Na2AgAsO4 (space group I-4) by HSE06 => me* 0.41 m₀
SrAg₂GeS₄ (space group No. 23) by r2SCAN => me* 0.26 m₀
GeSi₆C₇ (space group No. 119) by MGGAC (remark: doubtful) => me* 0.30 m₀
Sc₂CuAgSn₂S₆ (space group No. 8) by r2SCAN+rVV10 => me* 0.45 m₀